thortveitite-type Mn2P2O7 [C2/m], +1% biaxial strain in the (100) plane by SevenNet-0 (machine-learned potential) => ΔE vs. the undeformed cell 1.262 meV atom⁻¹, mean in-plane normal stress in the tension-positive convention 1.690 GPa
hexagonal ordered NiSe₀.₅S₀.₅ [P-6m2, No. 187], +3% axial strain in the [1-100] direction by SevenNet-l3i5 (machine-learned potential) => ΔE vs. the undeformed cell -0.363 meV atom⁻¹, tension-positive uniaxial stress -0.491 GPa
4H-Ge [P63/mmc], +0.75% biaxial strain in the (10-10) plane by GFN1-xTB (tight binding) => ΔE vs. the undeformed cell 1.010 meV atom⁻¹, mean in-plane normal stress in the tension-positive convention 0.908 GPa
trigonal ordered In₀.₅Al₀.₅P [P3m1, No. 156], biaxial ε∥ = +0.5%, (0001) plane by DFT-PBE => ΔE vs. the undeformed cell 0.545 meV atom⁻¹, mean in-plane normal stress in the tension-positive convention 0.743 GPa